InGaZnO4 in a low-density amorphous state at 5.53 g/cm³, O atom (neighbours Ga at 1.84 Å (which has 4 O), In at 2.10 Å (4 O), In at 2.14 Å (4 O); 3.48 Å from the defect) at an O vacancy (charge 0; the missing O was bonded to 3 In and 1 Zn; nearest metals In at 1.7 Å, Zn at 2.0 Å, In at 2.5 Å, In at 2.9 Å and In at 2.9 Å) | r2SCAN meta-GGA (remark: not checked against measurements; a learned potential made the glass; with the core hole its sign may differ) | initial-state contribution to the O 1s binding energy shift from the average over O atoms in the defect-free film 0.47 eV | initial-state O 1s core-level shift (CLS) from the same atom's binding energy in the pristine structure 0.50 eV